First-principles data

Ag1 Sn1 (Pm-3m, no. 221)
functional: DFT-LDA
formation energy per atom: 0.16 eV/atom

Cd1 O7 Si2 Zr1 (C2, no. 5), under uniaxial strain of -3% in the [100] direction
functional: GGA-PBEsol
atomic volume: 12.2 Å^3/atom